DFT results

At the r2SCAN+rVV10 level, cobalt (0001) surface, bare before adsorption, with 19.0 × 10¹⁴ H atoms/cm² adsorbed (surface unit cell of 0.63 nm²) shows a N_broken (back bonds, per cell) of 0.
According to r2SCAN+rVV10, InP(110) + 12.2 Br/nm² (adsorbed on the bare surface) (surface unit cell of 1.47 nm²) (remark: a rebuilt layer, which a real surface needn't reach) has a N_broken (back bonds, per cell) of 21.